Calculated properties

Ir2Mo5Ti (P-4m2, No. 115), +4.5% uniaxial deformation along [100]
functional: vdW-DF3-opt1
density of states within about 0.2 eV of the Fermi level: 1.103 states/eV per atom

W5Ta3 (R32, No. 155)
functional: DFT (PBEsol)
density of states within about 0.2 eV of the Fermi level: 0.735 states/eV per atom